Calculated properties

When tetragonal Ni3CoFe4 (space group P4mm, #99) (+2.4% biaxial strain in the (100) plane) is calculated with revPBE, the magnetic moment per atom is 1.73 μ_B/atom.

When a two-dimensional structure of NiO (-2.4% uniaxial strain in its plane, at right angles to a shortest lattice vector) is calculated with PBEsol, the magnetic moment per atom is 0.49 μ_B/atom.